Simulation summary

Ni$_{11}$Ge$_2$Se$_4$ [#99] / r²SCAN+rVV10 / electronic DOS at the Fermi energy: 0.45 per eV per atom
Pr$_2$Ti$_2$O$_5$S$_2$ [#139] / DFT-r2SCAN / S 3p orbital occupancy per atom: 4.7 / normalized first moment of the occupied S 3p projected density of states about the VBM: -1.58 eV
ZrTi$_3$ [#59] / DFT-r2SCAN / mean net atomic charge of Zr from Bader analysis: 0.10 e / mean net atomic charge of Ti from Bader analysis: -0.03 e
Pr2TeS2 [P-3m1] / r²SCAN+rVV10 / VB1–VB2 splitting: 0.25 eV
Cs$_2$CoI$_5$ [#107] / r²SCAN+U+rVV10 shifted to the HSE06 gap / computed absorption threshold measured from the band-gap energy: 0.06 eV / energy at which direct absorption first reaches 10 per micrometre: 0.62 eV / direct absorption coefficient at 589 nm: 4.3 per μm / theoretical maximum power conversion efficiency of a 0.5 μm thick solar cell from direct absorption: 9.6 %
KGaH$_2$ [#63] / DFT-r2SCAN / density of states effective mass for electrons: 0.31 mₑ / N$_c$ at 300 K: 4.4e+18 cm⁻³ / energy of the next conduction band above the lowest one: 0.49 eV / hole effective mass: 0.29 mₑ / effective hole mass for density of states calculations: 3.8 mₑ / valence-band effective DOS at 300 K: 1.9e+20 cm⁻³
LaMn$_2$Al$_2$C [#123] / DFT-r2SCAN / heat of formation: -0.3 eV/atom
cubic pyrochlore Bi$_2$Ti$_2$O$_7$ / DFT-r2SCAN / Bi 6s orbital occupancy per atom: 1.8 / normalized first moment of the occupied Bi 6s projected density of states about the VBM: -7.94 eV / Bi 6p orbital occupancy per atom: 1.2 / normalized first moment of the occupied Bi 6p projected density of states about the VBM: -3.91 eV / Ti 3d orbital occupancy per atom: 1.9 / normalized first moment of the occupied Ti 3d projected density of states about the VBM: -3.00 eV
BiIrS [#14] / DFT-r2SCAN / Bi 6s orbital occupancy per atom: 1.8 / normalized first moment of the occupied Bi 6s projected density of states about the VBM: -11.27 eV / Bi 6p orbital occupancy per atom: 3.0 / normalized first moment of the occupied Bi 6p projected density of states about the VBM: -3.59 eV / Ir 5d orbital occupancy per atom: 7.9 / normalized first moment of the occupied Ir 5d projected density of states about the VBM: -2.94 eV
BaCa$_2$BiAs [#99] / r²SCAN shifted to the HSE06 gap + SOC / ordinary index n$_o$ at 589 nm (E ⊥ c): 3.54 / refractive index at 589 nm for light polarized along c: 3.97
Ba₂GdFeO₆ [Fm3̄m, cubic] / r²SCAN+U / density of states effective mass for electrons: 1.1 mₑ / N$_c$ at 300 K: 2.9e+19 cm⁻³ / CB1–CB2 separation within the CBM spin channel: 0.09 eV / hole effective mass: 2.5 mₑ / effective hole mass for density of states calculations: 4.9 mₑ / valence-band effective DOS at 300 K: 2.7e+20 cm⁻³
Cu$_3$MoCl$_9$ [#9] / r²SCAN+rVV10 / heat of formation: -0.9 eV/atom
C$_{14}$H$_{16}$N$_2$O$_2$ [#4] / r²SCAN+rVV10 / minimum carbon–hydrogen bond distance d$_{min}$: 1.08 Å / minimum carbon–oxygen bond distance d$_{min}$: 1.21 Å / minimum carbon–nitrogen bond distance d$_{min}$: 1.30 Å / minimum C–C interatomic distance: 1.39 Å
ErOsB$_2$ [#62] / DFT-r2SCAN (remark: metallic, and in good metals electrons carry most of the heat) / bulk modulus divided by modulus of rigidity: 1.60 / longitudinal elastic wave velocity (v$_l$): 5.64 km s⁻¹ / shear-wave speed c$_s$: 3.29 km s⁻¹ / mean sound speed: 3.65 km s⁻¹ / Debye temperature: 473 K / κ$_L$,min: 1.3 W m-1 K-1
Li2TiOS2 [P21/c] / r²SCAN + SOC / SOC-induced valence-band spin splitting: 0.00 meV / linear-in-k valence-band spin-splitting parameter: 0.00 eV Å / spin splitting Δ$_{CB}$: 0.00 meV / spin-splitting coefficient α$_{CB}$: 0.00 eV Å
Ba$_6$Pd$_3$O [#36] / DFT-r2SCAN / N_5d(E$_F$) of Ba in states/(eV·Ba atom): 0.72 / N_4d(E$_F$) of Pd in states/(eV·Pd atom): 0.069 / N_2p(E$_F$) of O in states/(eV·O atom): 0.098
Ti5Fe4Cu [P4/mmm] / DFT-r2SCAN / interband contribution to ε$_2$ at 3 eV: 23 / interband contribution to ε$_2$ at 5 eV: 12
Sc$_3$Pt$_4$In [#166] / DFT-r2SCAN / interband contribution to ε$_2$ at 3 eV: 6.1 / interband contribution to ε$_2$ at 5 eV: 14
ScZr$_4$TiSi$_4$ [#83] / DFT-r2SCAN / elastic constant C$_{11}$: 259 GPa / elastic constant C$_{12}$: 63.3 GPa / elastic constant C$_{13}$: 83.0 GPa / elastic constant C$_{33}$: 210 GPa / elastic constant C$_{44}$: 116 GPa / elastic constant C$_{66}$: 82.5 GPa
Co$_3$Pd$_2$Ga$_8$ [#65] / DFT-r2SCAN / N_3d(E$_F$) of Co in states/(eV·Co atom): 0.52 / N_4d(E$_F$) of Pd in states/(eV·Pd atom): 0.13 / N_4s(E$_F$) of Ga in states/(eV·Ga atom): 0.033 / N_4p(E$_F$) of Ga in states/(eV·Ga atom): 0.17
La$_3$In$_3$AlGe$_2$ [#189] / DFT-r2SCAN / mean imaginary part of the interband dielectric function from 800 to 2500 nm: 49
MnTiS$_4$ [#10] / r²SCAN+rVV10 / heat of formation: -1.1 eV/atom
Rb$_3$RuOF$_5$ [#107] / DFT-r2SCAN / density of states effective mass for electrons: 23 mₑ / N$_c$ at 300 K: 2.8e+21 cm⁻³ / CB1–CB2 separation within the CBM spin channel: 0.00 eV / hole effective mass: 23 mₑ / effective hole mass for density of states calculations: 13 mₑ / valence-band effective DOS at 300 K: 1.2e+21 cm⁻³
TaPt$_3$Al$_2$ [#123] / DFT-r2SCAN / mean imaginary part of the interband dielectric function from 800 to 2500 nm: 33
CuAuTe$_4$ [#13] / r²SCAN+rVV10 / elastic constant C$_{11}$: 126 GPa / elastic constant C$_{12}$: 20.3 GPa / elastic constant C$_{13}$: 18.8 GPa / elastic constant C$_{22}$: 42.1 GPa / elastic constant C$_{23}$: 30.6 GPa / elastic constant C$_{33}$: 88.9 GPa
orthorhombic perovskite MgTiO$_3$ [#62] / DFT-HSE06 / computed smallest direct gap: 3.99 eV / computed band gap including spin-orbit coupling: 3.99 eV; vs measured: MgTiO3 (geikielite, R-3): band gap 3.7 eV
Y$_6$AsP$_2$Se$_3$ [#12] / DFT-r2SCAN / reflectance dip wavelength: 650 nm / reflectance at the dip minimum: 8 %
K$_3$TaPo$_2$Se$_2$ [#42] / r²SCAN shifted to the HSE06 gap + SOC / computed absorption threshold measured from the band-gap energy: 0.04 eV / energy at which direct absorption first reaches 10 per micrometre: 2.40 eV / direct absorption coefficient at 589 nm: 6.6 per μm / theoretical maximum power conversion efficiency of a 0.5 μm thick solar cell from direct absorption: 28.5 %
Rb2YGaBr6 [P21/c] / r²SCAN+rVV10 / hull distance: 50 meV per atom / cohesive energy (E$_{coh}$): 3.58 eV/atom / ρ$_{calc}$: 3.84 g cm⁻³
KMnBr$_4$ [#2] / r²SCAN+U+rVV10 / unsigned quadrupole coupling constant (QCC) of Mn: 6.10 MHz / highest Mn NQR frequency: 1.80 MHz
ZrPt$_2$ [#62] / DFT-r2SCAN / mean Bader basin volume V$_{Bader}$ of Zr: 12.0 Å^3 / mean Bader basin volume V$_{Bader}$ of Pt: 19.7 Å^3
VCl$_3$·6H$_2$O [#14] / DFT-HSE06 / highest V on-site moment magnitude within atom-centered spheres: 1.55 Bohr magnetons